DFT results

We ran DFT-HSE06 on In2AlSb3 in P3m1 and found that its theoretical direct gap E_g,dir is 0.765 eV.

When Hf1 O5 W1 in Pmn21 (biaxial ε_∥ = +2%, (100) plane) is calculated with DFT-PBE, the electron effective mass is 0.85 m_0.

When a sheet of Bi2S3 (on the lattice of Bi2Se3) is calculated with r2SCAN+D3(BJ), the electron effective mass is 0.19 m_0.

When MgMnZnN3 in Cc (+2.4% biaxial strain in the (100) plane, other dimensions held) is calculated with PET-OMat-S (machine-learned potential), the strain energy E_s is 12.50 meV atom⁻¹ and the average in-plane normal stress (+ tensile, − compressive) is 6.706 GPa.

When zinc-blende CdS in F-43m (-2% uniaxial strain along [001]) is calculated with DFT-PBEsol (remark: doubtful), the average ε_∞ is 6.481 and the long-wavelength index of refraction (isotropic average) is 2.546. In the lab, unstrained CdS (hawleyite, F-43m) shows a refractive index of 2.5 (at 589 nm). In the lab, unstrained CdS (zincblende, F-43m) shows an electronic permittivity of 5.27.

We ran DFT-PBEsol on Al2 As1 Ga2 Sb3 in R3m (biaxial ε_∥ = -1%, (0001) plane) and found that its strain energy E_s is 2.180 meV atom⁻¹ and its average in-plane normal stress (+ tensile, − compressive) is -1.229 GPa.

We ran PBE+D3(BJ) on AuScF4 in Cmmm and found that its theoretical direct gap E_g,dir is 1.004 eV.

We ran MACE-MPA-0 (machine-learned potential) on Ca2 Nb1 O6 Sn1 in I4/m and found that its volume per atom is 13.0 Å³/atom.

When Cd1 Mn1 O2 in R-3m (biaxial ε_∥ = +2.4%, (0001) plane) is calculated with DFT-PBEsol, the maximum local spin moment is 4.352 μB.

We ran WC on Sr2ZrVO6 in P4/mmm (remark: doubtful: it includes the strain energy of another functional's geometry) and found that its ΔE_f is -3.21 eV/atom.

We ran PET-MAD-S 1.6 (machine-learned potential) on Ag3 Cd1 in I4/mmm and found that its volume per atom is 18.1 Å³/atom.

We ran DFT-PBEsol on delafossite CuInO2 in R-3m (+1% biaxial strain in the (10-10) plane) (remark: doubtful) and found that its average in-plane normal stress (+ tensile, − compressive) is 2.610 GPa.